{"compound": "LaAg3O4", "space_group": "No. 223", "method": "SevenNet-0 (machine-learned potential)", "average volume per atom [Å³ per atom]": 14.6}
{"compound": "Mo4NbN4", "space_group": "No. 87", "method": "r2SCAN+SOC", "average volume per atom [Å³ per atom]": 10.8}
{"compound": "Mn2Ir4GaAl", "space_group": "No. 123", "method": "HSE06", "electronic density of states near the Fermi level (within about 0.2 eV) [states/eV per atom]": 0.283, "spin polarization near the Fermi level [%]": 56.31, "maximum atom-resolved spin moment [μB]": 4.092}
{"compound": "LiRu3C", "space_group": "Pm-3m", "method": "r2SCAN", "electronic density of states near the Fermi level (within about 0.2 eV) [states/eV per atom]": 1.270, "Hill shear modulus [GPa]": 97.51, "Hill Young's modulus E_H [GPa]": 255.0, "elastic stiffness c11 [GPa]": 456.4, "elastic stiffness c12 [GPa]": 102.8, "elastic stiffness c44 [GPa]": 63.99}